amorphous In-Ga-Zn oxide (In:Ga:Zn = 1:3:6), O atom (bonded to 1 In, 1 Ga and 1 Zn; 2.90 Å from the defect) at an O vacancy (charge 0; the missing O was bonded to 1 In, 1 Ga and 2 Zn; nearest metals Zn at 1.6 Å, Zn at 1.7 Å, In at 2.2 Å, Ga at 2.4 Å and Zn at 2.8 Å)
functional: LAK on r²SCAN geometries
remark: such values missed their lab check; a learned potential made the glass
¹⁷O quadrupole coupling constant (C_Q): 5.29 MHz

amorphous In-Zn oxide (In:Zn = 5:1), O atom (bonded to 3 In and 1 Zn; to 4 In without the defect; 3.13 Å from the defect) at an O vacancy holding two H (charge 0; as two H on metals; the missing O was bonded to 3 In; nearest metals In at 1.8 Å, In at 2.2 Å, In at 2.3 Å, In at 3.1 Å and In at 3.3 Å)
functional: LAK on r²SCAN geometries
remark: such values missed their lab check; a learned potential made the glass; includes a lasting rearrangement of the glass
¹⁷O quadrupole coupling constant (C_Q): 1.55 MHz

amorphous form of Ga2O3, O atom (bonded to 3 Ga at 1.86 to 1.92 Å) (the lower in coupling of 2 such), pristine, quenched model 7
functional: LAK on r²SCAN geometries
remark: such values missed their lab check; a learned potential made the glass
¹⁷O quadrupole coupling constant (C_Q): 6.20 MHz

amorphous oxide of Ga and Zn in the atomic ratio 2:1, O atom (bonded to 2 Ga and 2 Zn; 3.06 Å from the defect) at interstitial H (charge -1; as H on metal; nearest metals Zn at 1.6 Å, Zn at 1.7 Å, Zn at 2.8 Å, Ga at 3.0 Å and Zn at 3.1 Å)
functional: DFT-r2SCAN
remark: such values missed their lab check; a learned potential made the glass; usually not the lowest form at this charge
¹⁷O quadrupole coupling constant (C_Q): -1.49 MHz
quadrupolar asymmetry parameter ηQ: 0.83

non-crystalline In–Ga–Zn oxide with [In]:[Ga]:[Zn] = 1:4:1, O atom (bonded to 1 In, 1 Ga and 2 Zn; 3.48 Å from the defect) at interstitial H (charge -1; as a hydroxyl; nearest metals Ga at 2.3 Å, Zn at 2.6 Å, Ga at 2.6 Å, In at 2.8 Å and Zn at 2.9 Å)
functional: LAK on r²SCAN geometries
remark: such values missed their lab check; a learned potential made the glass; metals trap two of the electrons, and in HSE06 such forms are almost never as stable as charge +1; includes a lasting rearrangement of the glass
¹⁷O quadrupole coupling constant (C_Q): 1.87 MHz

amorphous In-Ga oxide (In:Ga = 2:1), O atom (bonded to 1 In and 2 Ga at 1.82 to 2.04 Å), defect-free, quenched sample 7
functional: r²SCAN with semicore states
remark: such values missed their lab check; a learned potential made the glass
¹⁷O quadrupole coupling constant (C_Q): 5.72 MHz

amorphous In-Ga oxide (In:Ga = 1:5), O atom (neighbours Ga at 1.84 Å (which has 4 O), Ga at 1.92 Å (5 O), Ga at 2.01 Å (6 O); 2.8 Å from the defect) at an O vacancy holding one H (charge -1; as H on metal; the missing O was bonded to 3 Ga; nearest metals Ga at 1.9 Å, Ga at 2.1 Å, Ga at 2.2 Å, Ga at 3.2 Å and Ga at 3.3 Å)
functional: LAK on r²SCAN geometries
remark: such values missed their lab check; a learned potential made the glass; metals trap two of the electrons, and in HSE06 such forms are almost never as stable as charge +1
¹⁷O quadrupole coupling constant (C_Q): 4.34 MHz
quadrupolar asymmetry parameter ηQ: 0.53

amorphous In-Ga-Zn oxide (In:Ga:Zn = 3:2:1), O atom (of a hydroxyl; neighbours Ga at 1.92 Å (which has 4 O), In at 2.17 Å (6 O), In at 2.46 Å (6 O); H at 0.998 Å; 1.0 Å from the defect) at interstitial H (charge +1; as a hydroxyl; nearest metals Ga at 2.5 Å, In at 2.6 Å, Ga at 2.6 Å, In at 2.7 Å and In at 2.8 Å)
functional: DFT-r2SCAN
remark: such values missed their lab check; a learned potential made the glass
¹⁷O quadrupole coupling constant (C_Q): -4.39 MHz
quadrupolar asymmetry parameter ηQ: 0.45

amorphous oxide of In and Zn in the atomic ratio 2:1, O atom (bonded to 1 In and 2 Zn at 1.91 to 2.04 Å), pristine, quenched model 5
functional: r²SCAN with semicore states
remark: such values missed their lab check; a learned potential made the glass
¹⁷O quadrupole coupling constant (C_Q): 5.89 MHz

non-crystalline In–Ga–Zn oxide with [In]:[Ga]:[Zn] = 1:2:1, O atom (bonded to 2 In and 2 Ga at 1.88 to 2.59 Å), pristine, quenched model 8
functional: r²SCAN with semicore states
remark: such values missed their lab check; a learned potential made the glass; the sign means little, as η is near 1
¹⁷O quadrupole coupling constant (C_Q): 3.34 MHz

amorphous oxide of In and Zn in the atomic ratio 1:3, O atom (bonded to 1 In and 3 Zn; 3.46 Å from the defect) at an O vacancy (charge +2; the missing O was bonded to 4 Zn; nearest metals Zn at 1.5 Å, Zn at 1.9 Å, Zn at 2.8 Å, Zn at 2.9 Å and Zn at 3.0 Å)
functional: HSE06 on r²SCAN geometries
remark: such values missed their lab check; a learned potential made the glass; includes a lasting rearrangement of the glass
¹⁷O quadrupole coupling constant (C_Q): -3.82 MHz

amorphous form of InGaZnO4, O atom (bonded to 1 In, 1 Ga and 1 Zn; 3.98 Å from the defect) at an O vacancy with one H 4.0 Å away (charge -1; as H on metal; the missing O was bonded to 1 In, 1 Ga and 1 Zn; the metals nearest to the vacant site are Ga at 1.4 Å, In at 1.7 Å, Zn at 2.2 Å, Zn at 3.3 Å and In at 3.5 Å)
functional: HSE06 on r²SCAN geometries
remark: such values missed their lab check; a learned potential made the glass; metals trap two of the electrons, and in HSE06 such forms are almost never as stable as charge +1
¹⁷O quadrupole coupling constant (C_Q): 5.95 MHz

amorphous oxide of Ga and Zn in the atomic ratio 5:1, O atom (bonded to 2 Ga and 2 Zn; to 2 Ga and 1 Zn without the defect; 3.91 Å from the defect) at interstitial H (charge -1; as a hydroxyl; nearest metals Zn at 2.5 Å, Ga at 2.5 Å, Zn at 2.6 Å, Ga at 2.8 Å and Ga at 3.0 Å)
functional: DFT-r2SCAN
remark: such values missed their lab check; a learned potential made the glass; metals trap two of the electrons
¹⁷O quadrupole coupling constant (C_Q): -3.35 MHz
quadrupolar asymmetry parameter ηQ: 0.31

amorphous oxide of In and Ga in the atomic ratio 1:2, O atom (neighbours Ga at 2.02 Å (which has 5 O), Ga at 2.04 Å (5 O), In at 2.17 Å (5 O), In at 2.24 Å (5 O); 2.66 Å from the defect) at an O vacancy holding one H (charge -1; as H on metal; the missing O was bonded to 3 In and 1 Ga; nearest metals Ga at 1.8 Å, In at 2.2 Å, In at 2.4 Å, In at 2.7 Å and Ga at 2.8 Å)
functional: HSE06 on r²SCAN geometries
remark: such values missed their lab check; a learned potential made the glass; metals trap two of the electrons, and in HSE06 such forms are almost never as stable as charge +1; includes a lasting rearrangement of the glass
¹⁷O quadrupole coupling constant (C_Q): -1.95 MHz
quadrupolar asymmetry parameter ηQ: 0.79

amorphous oxide of In and Ga in the atomic ratio 3:1, O atom (of a hydroxyl; neighbours Ga at 1.85 Å (which has 4 O), In at 2.27 Å (6 O), In at 2.40 Å (6 O); H at 0.977 Å; 0.98 Å from the defect) at interstitial H (charge -1; as a hydroxyl; nearest metals Ga at 2.3 Å, In at 2.6 Å, In at 2.8 Å, Ga at 3.0 Å and In at 3.3 Å)
functional: DFT-r2SCAN
remark: such values missed their lab check; a learned potential made the glass; the structure isn't a minimum in HSE06; it may ionize in a larger cell; metals trap two of the electrons, and in HSE06 such forms are almost never as stable as charge +1; includes a lasting rearrangement of the glass
¹⁷O quadrupole coupling constant (C_Q): -5.21 MHz
quadrupolar asymmetry parameter ηQ: 0.73

non-crystalline In–Ga–Zn oxide with [In]:[Ga]:[Zn] = 2:1:1, O atom (bonded to 3 In; 3.94 Å from the defect) at an O vacancy with one H 3.7 Å away (charge -1; as H on metal; the missing O was bonded to 1 In, 1 Ga and 1 Zn; the metals nearest to the vacant site are In at 2.2 Å, In at 2.6 Å, Ga at 3.3 Å, Zn at 3.6 Å and Ga at 3.8 Å)
functional: DFT-r2SCAN
remark: such values missed their lab check; a learned potential made the glass; it may ionize in a larger cell; metals trap two of the electrons, and in HSE06 such forms are almost never as stable as charge +1; includes a lasting rearrangement of the glass
¹⁷O quadrupole coupling constant (C_Q): 2.77 MHz
quadrupolar asymmetry parameter ηQ: 0.81

amorphous oxide of In and Zn in the atomic ratio 1:2, O atom (bonded to 4 Zn at 1.94 to 1.99 Å), pristine, quenched model 5
functional: LAK on r²SCAN geometries
remark: such values missed their lab check; a learned potential made the glass
¹⁷O quadrupole coupling constant (C_Q): 1.60 MHz

amorphous oxide of Ga and Zn in the atomic ratio 1:2, O atom (bonded to 2 Ga and 1 Zn; 3.74 Å from the defect) at an O vacancy with one H 2.4 Å away (charge -1; as H on metal; the missing O was bonded to 1 Ga and 3 Zn; the metals nearest to the vacant site are Zn at 1.6 Å, Ga at 1.8 Å, Zn at 2.0 Å, Zn at 2.5 Å and Zn at 3.5 Å)
functional: LAK on r²SCAN geometries
remark: such values missed their lab check; a learned potential made the glass; metals trap two of the electrons, and in HSE06 such forms are almost never as stable as charge +1
¹⁷O quadrupole coupling constant (C_Q): 4.75 MHz

non-crystalline In–Ga–Zn oxide with [In]:[Ga]:[Zn] = 5:1:3, O atom (bonded to 4 In at 2.18 to 2.30 Å), pristine, quenched model 5
functional: r²SCAN with semicore states
remark: such values missed their lab check; a learned potential made the glass
¹⁷O quadrupole coupling constant (C_Q): 1.39 MHz

amorphous oxide of Ga and Zn in the atomic ratio 1:5, O atom (bonded to 4 Zn; 2.69 Å from the defect) at an O vacancy with one H 2.1 Å away (charge -1; as H on metal; the missing O was bonded to 1 Ga and 2 Zn; the metals nearest to the vacant site are Ga at 1.4 Å, Zn at 1.7 Å, Zn at 1.7 Å, Zn at 2.9 Å and Ga at 3.2 Å)
functional: LAK on r²SCAN geometries
remark: such values missed their lab check; a learned potential made the glass; metals trap two of the electrons, and in HSE06 such forms are almost never as stable as charge +1; the sign means little, as η is near 1
¹⁷O quadrupole coupling constant (C_Q): 1.64 MHz

amorphous In-Ga-Zn oxide (In:Ga:Zn = 3:1:1), O atom (of a hydroxyl; neighbours Zn at 2.02 Å (which has 4 O), In at 2.19 Å (6 O), In at 2.35 Å (6 O); H at 0.990 Å; 0.99 Å from the defect) at interstitial H (charge +1; as a hydroxyl; nearest metals Zn at 2.3 Å, In at 2.6 Å, In at 2.6 Å, In at 2.6 Å and In at 3.0 Å)
functional: LAK on r²SCAN geometries
remark: such values missed their lab check; a learned potential made the glass; the structure isn't a minimum in HSE06; includes a lasting rearrangement of the glass; the sign means little, as η is near 1
¹⁷O quadrupole coupling constant (C_Q): -4.92 MHz
quadrupolar asymmetry parameter ηQ: 0.93

amorphous oxide of In and Zn in the atomic ratio 1:5, O atom (bonded to 1 In and 3 Zn; 3.74 Å from the defect) at an O vacancy (charge +2; the missing O was bonded to 4 Zn; nearest metals Zn at 1.9 Å, Zn at 1.9 Å, Zn at 2.1 Å, Zn at 2.3 Å and Zn at 3.4 Å)
functional: DFT-r2SCAN
remark: such values missed their lab check; a learned potential made the glass; includes a lasting rearrangement of the glass
¹⁷O quadrupole coupling constant (C_Q): 1.47 MHz
quadrupolar asymmetry parameter ηQ: 0.48

non-crystalline In–Ga–Zn oxide with [In]:[Ga]:[Zn] = 1:3:2, O atom (bonded to 2 In and 1 Ga; 3.24 Å from the defect) at interstitial H (charge -1; as a hydroxyl; nearest metals Zn at 2.7 Å, Ga at 2.7 Å, Ga at 2.9 Å, In at 2.9 Å and Ga at 3.2 Å)
functional: HSE06 on r²SCAN geometries
remark: such values missed their lab check; a learned potential made the glass; metals trap two of the electrons, and in HSE06 such forms are almost never as stable as charge +1
¹⁷O quadrupole coupling constant (C_Q): 5.85 MHz

amorphous In-Ga-Zn oxide (In:Ga:Zn = 4:1:1), O atom (bonded to 2 In and 2 Zn; to 2 In and 1 Zn without the defect; 2.90 Å from the defect) at an O vacancy holding two H (charge +2; as one H on metal and a hydroxyl; the missing O was bonded to 3 In and 1 Zn; nearest metals In at 2.1 Å, In at 2.3 Å, Zn at 2.3 Å, In at 2.6 Å and Ga at 3.3 Å)
functional: DFT-r2SCAN
remark: such values missed their lab check; a learned potential made the glass; the sign means little, as η is near 1
¹⁷O quadrupole coupling constant (C_Q): 2.22 MHz
quadrupolar asymmetry parameter ηQ: 0.98